Calculated properties

Calculations on a surface Mo atom (bonded to 2 H, O and 10 Mo, and to B of the adsorbate; 1.1 Å below the adsorbate-free surface's top heavy atom) beside reacted B2H6 (split into B2H5 (on Mo and O) and H (on Mo)) on Mo(110), with half a layer of O in threefold hollows (2×1) (coverage 0.89 per nm²) with RPBE ΔSCF on r2SCAN+rVV10 geometries (remark: its lab check passed, but had no case like this; other products may be lower) yield a core-level Mo 3d5/2 binding energy (from the Fermi level, calibrated to one measured line) of 227.99 eV and a core-level Mo 3d5/2 binding-energy shift (relative to the substrate's own line) of 0.09 eV.